First-principles data

* cubic ErP in Fm3̄m, no. 225: DFT-PBEsol (remark: not the ground state) V/N 21.4 Å^3/atom
* tetragonal CdSnZn₂Te₄ in I4̄, no. 82, (001) in-plane biaxial strain of +1.5%: PET-MAD-S 1.6 (machine-learned potential) V/N 34.2 Å^3/atom
* orthorhombic Ti₃Ni₄Ge₂Si₂ in Immm, no. 71, (001) in-plane biaxial strain of +2%: DFT-r2SCAN V/N 13.6 Å^3/atom
* monoclinic CrSb₃Se₆S₂ in C2/m, no. 12: rev-vdW-DF2 V/N 24.7 Å^3/atom